Calculated properties

InS, sheet, +1.6% biaxial strain in its plane; revTPSS; energy relative to the unstrained cell 2.325 meV/atom; mean in-plane stress, positive in tension 1.141 N/m
orthorhombic Na2SiO3 in Cmc2_1; DFT (r2SCAN); formation energy -2.60 eV/atom [measured: formation enthalpy -1554.9 kJ/mol (298 K)]
monoclinic Fe2SSe in P2_1/m, -2% uniaxial strain along [100]; DFT-PBE; volume 15.3 Å³/atom
hexagonal RuZrSi in P-62m, +3% biaxial strain in the (11-20) plane; AM05; theoretical band gap 0.00 eV [measured: unstrained RuZrSi (Fe2P type, P-62m): band gap 0 eV (a metal, no gap)]
tetragonal TiNbHf2O8 in P-42m, -0.8% uniaxial strain along [001]; DFT-PBE; lattice constant a 5.100 Å; lattice constant c 4.972 Å; density 8.037 g/cm³; mean distance to the nearest neighbour 1.969 Å; shortest distance from Nb to its first shell of neighbours 2.002 Å; longest distance from Nb to its first shell of neighbours 2.002 Å
rhombohedral ScLiF4 in R-3m, +1.5% shear strain between [0001] and [1-100]; vdW-DF2; energy relative to the unstrained cell 0.294 meV/atom; shear stress 0.571 GPa
hexagonal Co4WTa in P-6m2; DFT (r2SCAN); lattice constant a 4.673 Å; lattice constant c 7.637 Å; density 13.81 g/cm³; mean distance to the nearest neighbour 2.455 Å
Co3Cu4Al in P3m1; revPBE; density of states within about 0.2 eV of the Fermi level 0.590 states/eV per atom; spin polarisation near the Fermi level -44.06 %; largest spin moment on one atom 1.617 μB
tetragonal Sn3ZnO4 in P4mm, at 1 GPa; HSE06@PBE; theoretical band gap 1.43 eV
InGaAlP3 in Cm; PET-OMat-S+D3(BJ) (machine-learned potential) (remark: without LO-TO splitting); highest zone-center phonon 451 cm-1
Zn5S3Se2 in R3m, -1.5% biaxial strain in the (10-10) plane; Stillinger-Weber (force field); energy relative to the unstrained cell 3.932 meV/atom; mean in-plane stress, positive in tension -2.039 GPa
orthorhombic Sn2Cu3Ag3 in Pmm2, -0.5% biaxial strain in the (100) plane; DFT-PBEsol; volume 16.1 Å³/atom
trigonal GaInSb2 in P3m1, at 2 GPa; PET-OMat-S (machine-learned potential); lowest optical phonon at the zone centre (negative if imaginary) 26.06 cm⁻¹
rhombohedral Zr2HfLa4O12 in R-3, +2% uniaxial strain along [11-20]; DFT-PBEsol; hole mass (harmonic mean over directions) 1.078 m_e; energy relative to the unstrained cell 3.665 meV/atom; uniaxial stress, positive in tension 4.528 GPa
orthorhombic Ta3HfSi4 in Pmmm, at 5 GPa; DFT-PBEsol; volume 15.3 Å³/atom
SnZrS4, sheet, +2.4% uniaxial strain in its plane, at right angles to a shortest lattice vector, other dimensions held; HSE06@PBE; theoretical band gap 1.15 eV